Computed values

crystal	symmetry	case	functional	remark	result
reaction Al(EtCp)I* → Al(EtCp)* + I* on Al/Ir-terminated IrAl(110)	-	-	RPBE//rev-vdW-DF2	this method puts whole depositions too far uphill	reaction energy for separately adsorbed reactants and products -0.75 eV
Σ85 (760)[001] symmetric tilt grain boundary in fcc Al	-	-	GGA-PBEsol	the same calculation in r2SCAN missed its lab check; may depend on the cell's size	σ_GB (grain boundary energy) 0.316 J m-2
gas-phase reaction BH2Me → BH + CH4	-	-	transition-state theory on PBE0-D3(BJ)	not checked against measurements	log10[k∞(200 °C)/s⁻¹] -29.9; log10[k∞(300 °C)/s⁻¹] -22.3; log10[k∞(400 °C)/s⁻¹] -17.0
Si dangling bond (backed by three O) with added F near the interface of SiO2 on Si(001) (model 4)	-	3.8 Å into the a-SiO2 from interface 1	r²SCAN	one site in one model; the site was built around H, so may be tight; a lower structure may be missing; not checked against measurements	binding energy (positive if bound) relative to interstitial F 6.4 Å into the amorphous SiO2 (Fermi level at the VBM of Si) 3.60 eV; binding energy (positive if bound) relative to interstitial F 6.4 Å into the amorphous SiO2 (Fermi level at mid-gap of Si) 3.60 eV; binding energy (positive if bound) relative to interstitial F 6.4 Å into the amorphous SiO2 (Fermi level at the CBM of Si) 3.60 eV
a-SiO2 (4.1 OH/nm²)	-	reaction C2H6ClOSi* + H* → C2H7ClOSi at a full inhibitor layer of dichlorodimethylsilane (bound by SiMe2Cl2 + H* → SiC2H6Cl* + HCl; 2.8 per nm²), lateral cell area: 1.45 nm²	transition-state theory on HSE06-D3(BJ)//r2SCAN+rVV10	r2SCAN+rVV10 missed its lab check on layers' densities and losses; one patch of a glass that a learned potential made; the slab has a lower form	Arrhenius activation energy of the forward reaction at 250 °C 1.82 eV; base-10 logarithm of the forward rate constant in s⁻¹ at 250 °C -5.0; log10(k_−1/s⁻¹) for the reverse step at 250 °C 11.5; E_a,des of the gaseous product at 250 °C (Arrhenius) 0.58 eV; log10(k_des/s⁻¹) of the gaseous product at 250 °C 11.8
missing O atom with H added, near the boundary of amorphous HfO2 on amorphous InGa3Zn2O8	-	0.2 Å into the a-HfO2 from interface 1	HISS	one site in one model; shallow levels aren't counted; the passivant doesn't stay bonded at the defect; its depth differs with its charge	lowest-formation-energy charge state across the whole amorphous InGa3Zn2O8 band gap 3 e
clean (101) facet of anatase-phase TiO2	-	ordered monolayer of the sulfonic acid C12H26O3S (R-SO3H → RSO3* + H*, R = dodecyl, H* on a surface anion), 2-molecule cell, 3.45 molecules/nm²	rev-vdW-DF2	this kind of calculation missed its lab check; such changes were mostly too negative	ΔWF upon coating (vacuum-level offset, band bending not included) -0.56 eV
Ga1 N1	-	Sn_Ga-V_Ga complex, charge -2, atom: N with 2 Ga at 1.87 Å and 1 Sn at 1.96 Å, 2.0 Å from the defect	PBEsol ΔSCF on r2SCAN geometries	such values missed their lab check	binding-energy shift of the N 1s photoemission peak from its position in the defect-free material -1.59 eV
gas-phase reaction Ag(iPrCp) → Ag + iPrCp	-	-	PBE0-D3(BJ)	-	shortest Ag-C distance to the leaving ligand in the reactant 2.156 Å; longest Ag-C(leaving ligand) distance in the reactant geometry 3.508 Å; total Wiberg-Mayer bond order to the dissociating ligand 0.90; relaxed stretching force constant of the bond being broken 126 N/m; Σq_Bader over the atoms of the leaving ligand, reactant state -0.34 e; electronic dissociation energy with fragments kept at their geometries in the reactant 164 kJ mol⁻¹
gaseous BiBr3	-	name: bismuth tribromide	ωB97M-V//ωB97X-D3(BJ)	-	Bi(6p) character of the attached electron's orbital at the anion's equilibrium geometry 75 %; Br(4p) character of the attached electron's orbital at the anion's equilibrium geometry 23 %; rms radius of the anion orbital holding the extra electron after geometry relaxation 2.1 Å
Al2 Cu1	I4/mcm, no. 140	germanium diffusion via vacancies, on the Al sublattice, in a pair with one Al vacancy	optB86b-vdW on r2SCAN geometries	not checked against measurements; activation energies built on it missed their lab check	activation energy for migration in the [001] direction 0.61 eV; upper bound on the migration barrier within the (110) plane 0.68 eV; E_m (3D), upper bound 0.95 eV; highest transition-state energy among the impurity hops, referenced to the ground-state impurity–vacancy complex 0.61 eV
one Mo atom on a free-standing InSe monolayer missing one Se atom from its upper face	-	-	rev-vdW-DF2 on r2SCAN+rVV10 geometries	the same calculation in r2SCAN+rVV10 missed its lab check	binding strength at the deepest site, measured from the isolated atom (positive if bound) 4.84 eV; lowest-energy-site energy with respect to an adatom on the pristine monolayer -3.57 eV
[MnCl4(H2O)2]⁻ dissolved in water	-	six-coordinate octahedral, quintet spin state	B3LYP-D4/C-PCM with no outer waters	-	r(O–H) for the most positive H 0.971 Å; zero-point vibrational energy (ZPVE) 138.5 kJ mol⁻¹; Mn coordination number 6
Mo	Im-3m, no. 229	W replacing Mo at the coherent twin interface with (112) twin plane	PBEsol on r2SCAN geometries	not checked against measurements	ΔE_seg (site adjacent to the fault plane, nearest position, negative = segregation favored) 0.007 eV
gas-phase dissociative ionization e⁻ + GaMe2(SMe) → GaMe(SMe)⁺ + CH3 + 2 e⁻	-	-	B2GP-PLYP-D3(BJ)//ωB97X-D3(BJ)	not checked against measurements	thermochemical threshold at 0 K 9.47 eV
Ga/Gd co-substituted wurtzite AlN with cation-site fractions of 16.7% Ga and 16.7% Gd	-	fully relaxed, single Al32Ga8Gd8N48 SQS	r²SCAN	not checked against measurements	a-axis lattice constant 3.245 Å; c 5.150 Å